Computed values

Task: estimate the LDA result for cubic PbHfO3 (space group Pm-3m) (remark: doubtful).
Answer: reciprocal of the direction-averaged inverse hole effective mass 1.558 mₑ

Q: What does rev-vdW-DF2 give for Ga3Al2InN6 (space group P31m)?
A: The reciprocal of the direction-averaged inverse hole effective mass is 0.468 mₑ.

Q: What does PBE+D3(BJ) give for trigonal InGa3Se3S (space group P3m1) (+2% equibiaxial strain in (0001), other strain components zero)?
A: The reciprocal of the direction-averaged inverse hole effective mass is 0.201 mₑ, the strain-induced change in total energy is 6.511 meV/atom and the average in-plane stress (tensile positive) is 2.008 GPa.

Q: What does rev-vdW-DF2 give for monoclinic InAl3B2N6 (space group Cm) (remark: doubtful)?
A: The reciprocal of the direction-averaged inverse hole effective mass is 1.217 mₑ.

Q: What does PBE give for Na2TaNbO6 (space group R3) (+1% biaxial strain in the (0001) plane) (remark: doubtful)?
A: The reciprocal of the direction-averaged inverse hole effective mass is 2.771 mₑ.

Q: What does GFN1-xTB (tight binding) give for orthorhombic Si2CN4 (space group Aea2) (+2% equibiaxial strain in (001), other strain components zero) (remark: doubtful)?
A: The reciprocal of the direction-averaged inverse hole effective mass is 2.799 mₑ.

Q: What does LDA give for monoclinic GeSiN2O (space group Cm) (+3% [010] uniaxial strain)?
A: The reciprocal of the direction-averaged inverse hole effective mass is 2.362 mₑ.

Q: What does LAK give for GeSi2O6 (space group C222) (+3% uniaxial strain along [010]) (remark: doubtful)?
A: The reciprocal of the direction-averaged inverse hole effective mass is 3.073 mₑ.